We ran r2SCAN meta-GGA on WMoSeTe3 (space group #156) (remark: doubtful: it includes the strain energy of another functional's geometry) and found that its formation energy is -0.30 eV per atom.
We ran PET-OMAD-S (machine-learned potential) on the Ta-Nb-Bi compound TaNbBi2 (space group #7) and found that its formation energy is 0.36 eV per atom.